Calculated properties

Compound	Symmetry	Case	measured	Theory	Remark	Result
HfNbSe3Te	#6	-	-	r²SCAN+rVV10	-	calculated VBM–CBM gap 0.00 eV
KNbO3 (potassium niobate)	#99	-	a = 3.997, c = 4.063 Å (tetragonal)	r²SCAN	-	unit-cell parameter a 3.977 Å; c lattice constant 4.102 Å
BaPbHgO2Br2(010)	#8	10.3 Å thick film	-	HSE06	-	calculated minimum direct energy gap 3.908 eV
TaMo2WSe8	#25	-	-	rev-vdW-DF2	-	D(E) averaged from about 0.4 eV below to about 0.4 eV above E_F 0.347 states/eV per atom; energy relative to the composition-weighted average of TaW3Se8 and TaMo3Se8 in their Pmm2 forms -1.072 meV per atom
CrPd12Sn3	P4/mmm	In substituting for Sn (site 1 of 2), 1 in 6	-	SevenNet-0 (machine-learned potential)	-	substitutional energy 0.13 eV
FeGa3 (iron trigallide)	#136	Au on the Ga site (2-fold site), doped with 8.33% gold	-	r²SCAN+rVV10	doubtful	net spin magnetic moment per cell 2.009 Bohr magnetons; maximum local spin moment 1.698 Bohr magnetons
WPt8	I4/mmm	-	-	EAM (force field)	-	lowest Γ-point phonon frequency excluding acoustic modes (imaginary reported as negative) 77.29 cm-1
Ta3NbPt12	Fmm2	-	-	PET-OMat-S (machine-learned potential)	-	v_t (polycrystal) 2.221 km/s; elastic Debye temperature θ_D 295.0 K